Ge dangling bond (backed by two Si and one Ge) with added H near the interface of SiO2 on relaxed Si0.25Ge0.75(001), 1.4 Å from interface 1 on the Si0.25Ge0.75 side
functional: DFT-HSE06
remark: one site in one model; shallow levels aren't counted; a lower structure may be missing
sole stable charge state within the Si0.25Ge0.75 band gap: 0.00 e